First-principles data

crystal & symmetry & system & method & remark & result \\
\hline
cesium mercury tin sulfide (Cs₂HgSnS₄) & C2, #5 & - & r2SCAN & - & static dielectric constant 10 \\
barium calcium magnesium oxide (BaCa₂MgO) & P4/mmm, #123 & with the lattice vectors of BaSr₂MgO & LDA & without LO-TO splitting & highest zone-center phonon 223 cm-1 \\